Computed values

We ran r²SCAN on the 197Au Mössbauer spectrum of Na2AuNpO6 (C2/m, no. 12) and found that its Au Mössbauer ΔEQ is 1.47 mm/s, its electric field gradient Vzz at Au is 13.7 ×10²¹ V/m² and its EFG asymmetry (Au) is 0.29. When a random alloy of SrZr0.25Hf0.75O3 (Pnma) is calculated with HSE, the calculated bowing parameter b of the energy gap is 0.32 eV. We ran r²SCAN on MnAu2Zn6 (C2/m, no. 12) and found that its unsigned quadrupole coupling constant (QCC) of Au is 93.6 MHz and its highest Au NQR frequency is 49.9 MHz. When the NiAl(110)/PbS(100) contact is calculated with r²SCAN+rVV10 with HSE06 band edges (remark: this method failed a lab check: a barrier's change between two metals on one substrate), the n-type barrier height is -0.06 eV. We ran r²SCAN with HSE06 band edges on a substitutional Zr impurity at the Hf site in cubic Hf3N4 (in equilibrium with the phases into which the crystal would decompose) and found that its defect formation energy E^f for a mid-gap Fermi level is 0.58 eV. When I4/mcm TlInSe2(211) on Fm-3m MgO(100) is calculated with r²SCAN+rVV10 with HSE06 band edges (remark: this method missed its lab check), the CBO (TlInSe2 relative to MgO) is -3.54 eV. We ran r²SCAN on Ta3Nb2Au2 (P-1, no. 2) and found that its unsigned quadrupole coupling constant (QCC) of Au is 146 MHz and its highest Au NQR frequency is 78.1 MHz. When Ca2Ir3Ge (R-3m, no. 166) is calculated with r²SCAN, the electric field gradient Vzz at Ir is -22.8 ×10²¹ V/m² and the EFG asymmetry (Ir) is 0.12. When a substitutional vanadium impurity at the Y site in tetragonal YOF is calculated with DD-RSH-CAM, the (0/1−) defect level below the bottom of the conduction band is 3.23 eV. When a substitutional W impurity at the Ta site in KNaNdTaO5 (P4/nmm, no. 129) (in the growth that favours it most) is calculated with r²SCAN with HSE06 band edges, the ΔEf(q = +1) with the Fermi energy at the VBM is -3.40 eV, the ΔEf(q = 0) with the Fermi energy at the VBM is 0.57 eV and the ΔEf(q = -1) with the Fermi energy at the VBM is 5.48 eV. When GeVTe6 (C2/m, no. 12) is calculated with r²SCAN with spin–orbit coupling, the MAE density is 0.14 MJ/m³ and the magnetic anisotropy ΔE is 0.20 meV per magnetic atom. When the 197Au Mössbauer spectrum of Ti2MnIr2AuAl2 (P-4m2, no. 115) is calculated with r²SCAN, the Au Mössbauer ΔEQ is 0.45 mm/s, the electric field gradient Vzz at Au is 4.26 ×10²¹ V/m² and the EFG asymmetry (Au) is 0.00. When alpha-GaPO4 (at 600 K) is calculated with r²SCAN, the phonon thermal conductivity in the a direction inside one 100 nm grain is 1.7 W/(m K), the κL ∥ b (within one 100 nm grain) is 1.7 W/(m K) and the lattice thermal conductivity along the c axis within a single 100 nm grain is 2.9 W/(m K). We ran G0W0 from r²SCAN, plus r²SCAN's shift by spin-orbit coupling on Ag3PO4 (P-43n) (on the r2SCAN structure) and found that its calculated band gap is 2.4 eV. We ran r²SCAN+U on MgCoMn3O8 (Cm) and found that its linear pressure coefficient of Eg is -6.3 meV/GPa, its calculated derivative of the band gap with respect to ln V is 0.85 eV, its calculated direct-gap volume deformation potential aV is -0.50 eV, its logarithmic derivative of the magnetic moment with respect to volume is 0.49 and its incompressibility K is 136 GPa. When Ag3AsO4 (C2/c, no. 15) is calculated with HSE06 with spin–orbit coupling, the Seebeck coefficient S of the undoped material at 600 K is -741 μV K⁻¹.